DFT results

- monoclinic ZrO2 (P21/c), N on O's site next to Y on Zr's site, charge -1, spin 1/2, on the O site with 4 Zr at a mean 2.21 Å, about C1 symmetry, nucleus: Y with 6 O at 2.15 to 2.34 Å and 1 N at 2.46 Å, part of the defect, 2.46 Å from the atom with the most spin: hybrid DFT (HSE06) (remark: this charge is never the stable one; the isotropic part lacks core polarization) yttrium-89 principal hyperfine coupling closest to zero -9.95 MHz, ⁸⁹Y principal hyperfine coupling constant (intermediate in magnitude) -10.0 MHz, largest-magnitude principal value of the ⁸⁹Y hyperfine tensor -26.7 MHz
- cubic Y2O3, Zr dopant on an Y site, charge 0, spin 1/2, on the Y site with 6 O at a mean 2.28 Å, about C3 symmetry, nucleus: Y with 6 O at 2.25 to 2.32 Å, 3.5 Å from the atom with the most spin, mean of 3 alike: hybrid DFT (HSE06) (remark: hardly checked against measurements for such a metal; the isotropic part lacks core polarization) yttrium-89 principal hyperfine coupling closest to zero -2.98 MHz, ⁸⁹Y principal hyperfine coupling constant (intermediate in magnitude) -3.17 MHz, largest-magnitude principal value of the ⁸⁹Y hyperfine tensor -3.39 MHz